Computed values

formula  symmetry  method  result
SnGa2Zn2  I4/mmm  DFT (r2SCAN)  Drude plasma energy ħΩ_p 8.49 eV; Fermi velocity v_F (rms) 13.1 ×10⁵ m/s; resistivity–mean free path product (ρλ) 9.38 ×10⁻¹⁶ Ω m²; minimum plasma energy ħω_p 7.14 eV; largest principal value of ω_p 9.10 eV; product of resistivity and electron mean free path along the most favourable axis 8.52 ×10⁻¹⁶ Ω m²
Sn2Al2Au5  P-1  DFT (r2SCAN)  Drude plasma energy ħΩ_p 5.33 eV; Fermi velocity v_F (rms) 8.10 ×10⁵ m/s; resistivity–mean free path product (ρλ) 14.7 ×10⁻¹⁶ Ω m²; minimum plasma energy ħω_p 4.71 eV; largest principal value of ω_p 5.80 eV; product of resistivity and electron mean free path along the most favourable axis 12.7 ×10⁻¹⁶ Ω m²
NiPd4Cu  P4/mmm  DFT (r2SCAN)  Drude plasma energy ħΩ_p 6.24 eV; Fermi velocity v_F (rms) 5.62 ×10⁵ m/s; resistivity–mean free path product (ρλ) 8.48 ×10⁻¹⁶ Ω m²; minimum plasma energy ħω_p 5.63 eV; largest principal value of ω_p 6.53 eV; product of resistivity and electron mean free path along the most favourable axis 7.43 ×10⁻¹⁶ Ω m²
GaCu2Pd5  Pbam  DFT (r2SCAN)  Drude plasma energy ħΩ_p 4.27 eV; Fermi velocity v_F (rms) 6.23 ×10⁵ m/s; resistivity–mean free path product (ρλ) 17.8 ×10⁻¹⁶ Ω m²; minimum plasma energy ħω_p 3.92 eV; largest principal value of ω_p 4.87 eV; product of resistivity and electron mean free path along the most favourable axis 13.5 ×10⁻¹⁶ Ω m²
InSc2  P6_3/mmc  DFT (r2SCAN)  Drude plasma energy ħΩ_p 2.46 eV; Fermi velocity v_F (rms) 2.46 ×10⁵ m/s; resistivity–mean free path product (ρλ) 21.9 ×10⁻¹⁶ Ω m²; minimum plasma energy ħω_p 2.23 eV; largest principal value of ω_p 2.85 eV; product of resistivity and electron mean free path along the most favourable axis 16.2 ×10⁻¹⁶ Ω m²
Al5Ca4Ge6  Cmc2_1  DFT (r2SCAN)  Drude plasma energy ħΩ_p 2.60 eV; Fermi velocity v_F (rms) 5.35 ×10⁵ m/s; resistivity–mean free path product (ρλ) 46.1 ×10⁻¹⁶ Ω m²; minimum plasma energy ħω_p 1.35 eV; largest principal value of ω_p 4.04 eV; product of resistivity and electron mean free path along the most favourable axis 22.8 ×10⁻¹⁶ Ω m²
Rh4TaY2Ge3  P-4m2  DFT (r2SCAN)  Drude plasma energy ħΩ_p 2.38 eV; Fermi velocity v_F (rms) 2.82 ×10⁵ m/s; resistivity–mean free path product (ρλ) 26.7 ×10⁻¹⁶ Ω m²; minimum plasma energy ħω_p 1.33 eV; largest principal value of ω_p 2.76 eV; product of resistivity and electron mean free path along the most favourable axis 19.8 ×10⁻¹⁶ Ω m²
Al3AgY2  Fmmm  DFT (r2SCAN)  Drude plasma energy ħΩ_p 3.70 eV; Fermi velocity v_F (rms) 4.40 ×10⁵ m/s; resistivity–mean free path product (ρλ) 17.3 ×10⁻¹⁶ Ω m²; minimum plasma energy ħω_p 3.48 eV; largest principal value of ω_p 4.08 eV; product of resistivity and electron mean free path along the most favourable axis 15.3 ×10⁻¹⁶ Ω m²
SnY3B  Pm-3m  DFT (r2SCAN)  Drude plasma energy ħΩ_p 1.73 eV; Fermi velocity v_F (rms) 3.31 ×10⁵ m/s; resistivity–mean free path product (ρλ) 60.0 ×10⁻¹⁶ Ω m²
Pt3IrNi2  Cmmm  DFT (r2SCAN)  Drude plasma energy ħΩ_p 4.85 eV; Fermi velocity v_F (rms) 3.38 ×10⁵ m/s; resistivity–mean free path product (ρλ) 7.93 ×10⁻¹⁶ Ω m²; minimum plasma energy ħω_p 4.73 eV; largest principal value of ω_p 4.96 eV; product of resistivity and electron mean free path along the most favourable axis 7.83 ×10⁻¹⁶ Ω m²
Al2GaTi  I4/mmm  DFT (r2SCAN)  Drude plasma energy ħΩ_p 4.62 eV; Fermi velocity v_F (rms) 5.96 ×10⁵ m/s; resistivity–mean free path product (ρλ) 14.1 ×10⁻¹⁶ Ω m²; minimum plasma energy ħω_p 4.20 eV; largest principal value of ω_p 4.82 eV; product of resistivity and electron mean free path along the most favourable axis 13.5 ×10⁻¹⁶ Ω m²
Bi2In3Mg4  P-1  r2SCAN+rVV10  Drude plasma energy ħΩ_p 5.40 eV; Fermi velocity v_F (rms) 8.49 ×10⁵ m/s; resistivity–mean free path product (ρλ) 15.4 ×10⁻¹⁶ Ω m²; minimum plasma energy ħω_p 4.73 eV; largest principal value of ω_p 5.81 eV; product of resistivity and electron mean free path along the most favourable axis 13.9 ×10⁻¹⁶ Ω m²
Al6PtNi5  Cmmm  DFT (r2SCAN)  Drude plasma energy ħΩ_p 6.18 eV; Fermi velocity v_F (rms) 6.91 ×10⁵ m/s; resistivity–mean free path product (ρλ) 9.19 ×10⁻¹⁶ Ω m²; minimum plasma energy ħω_p 6.05 eV; largest principal value of ω_p 6.26 eV; product of resistivity and electron mean free path along the most favourable axis 8.89 ×10⁻¹⁶ Ω m²
Ga2Pd4NiMg  P4/mmm  DFT (r2SCAN)  Drude plasma energy ħΩ_p 3.60 eV; Fermi velocity v_F (rms) 6.12 ×10⁵ m/s; resistivity–mean free path product (ρλ) 24.8 ×10⁻¹⁶ Ω m²; minimum plasma energy ħω_p 3.40 eV; largest principal value of ω_p 3.96 eV; product of resistivity and electron mean free path along the most favourable axis 23.0 ×10⁻¹⁶ Ω m²
PtPdLa2  Amm2  DFT (r2SCAN)  Drude plasma energy ħΩ_p 4.84 eV; Fermi velocity v_F (rms) 5.64 ×10⁵ m/s; resistivity–mean free path product (ρλ) 12.2 ×10⁻¹⁶ Ω m²; minimum plasma energy ħω_p 4.07 eV; largest principal value of ω_p 5.47 eV; product of resistivity and electron mean free path along the most favourable axis 9.50 ×10⁻¹⁶ Ω m²
IrRhV  Cmcm  DFT (r2SCAN)  Drude plasma energy ħΩ_p 4.71 eV; Fermi velocity v_F (rms) 4.06 ×10⁵ m/s; resistivity–mean free path product (ρλ) 9.78 ×10⁻¹⁶ Ω m²; minimum plasma energy ħω_p 4.22 eV; largest principal value of ω_p 5.50 eV; product of resistivity and electron mean free path along the most favourable axis 7.11 ×10⁻¹⁶ Ω m²